Calculated properties

- rhombohedral CaSnN2 (R-3m): DFT (r2SCAN) high-frequency dielectric constant ε∞ (r2SCAN) 6.64
- Rb2PbF6 (Cmcm): DFT (r2SCAN) high-frequency dielectric constant ε∞ (r2SCAN) 2.49
- Rb2ZrF6 (P-3m1): DFT (r2SCAN) high-frequency dielectric constant ε∞ (r2SCAN) 2.15
- double perovskite Sr2LuNbO6: DFT (r2SCAN) high-frequency dielectric constant ε∞ (r2SCAN) 4.33
- monoclinic sodium cuprate(III) (C2/m): DFT (r2SCAN) high-frequency dielectric constant ε∞ (r2SCAN) 5.02
- triclinic Bi4O7 (P-1): DFT (r2SCAN) high-frequency dielectric constant ε∞ (r2SCAN) 6.10
- BeCO3 (P42/mbc): DFT (r2SCAN) high-frequency dielectric constant ε∞ (r2SCAN) 2.38
- monoclinic Ag2Mg2TeO6 (C2/m): DFT (r2SCAN) high-frequency dielectric constant ε∞ (r2SCAN) 3.65
- NaTlW2O8 (I-4): DFT (r2SCAN) high-frequency dielectric constant ε∞ (r2SCAN) 4.77
- β-lutetium disilicate: DFT (r2SCAN) high-frequency dielectric constant ε∞ (r2SCAN) 3.09
- triclinic V2MoO8 (P1): DFT (r2SCAN) high-frequency dielectric constant ε∞ (r2SCAN) 4.15
- elpasolite Cs2NaBiF6 (Fm-3m): DFT (r2SCAN) high-frequency dielectric constant ε∞ (r2SCAN) 2.40
- hexagonal RbLiBeF4 (P6_3): DFT (r2SCAN) high-frequency dielectric constant ε∞ (r2SCAN) 1.84
- trigonal MgGaSe2Br (P-3m1): DFT (r2SCAN) high-frequency dielectric constant ε∞ (r2SCAN) 5.08
- Cs2PoO3 (P63): DFT (r2SCAN) high-frequency dielectric constant ε∞ (r2SCAN) 2.96
- orthorhombic Mg3CdS4 (Cmmm): DFT (r2SCAN) high-frequency dielectric constant ε∞ (r2SCAN) 5.48